First-principles data

The reaction PhSH → SPh* + H* (by S-H scission, opening one of the surface's Si-O bonds; PhSH = benzenethiol) on a-SiO2 (4.1 OH/nm²) (surface cell area 1.45 nm², p = 10 Pa) was studied in transition-state theory on r2SCAN+rVV10 (remark: this method missed its lab check on sticking probabilities; one patch of a glass that a learned potential made; the slab has a lower form; with estimated vibrations), where its log10 of the prefactor of the reaction from the adsorbed state in s⁻¹ (250 °C) equals 11.1 and its log10 of the rate constant of the reaction from the adsorbed state in s⁻¹ (250 °C) equals -2.8.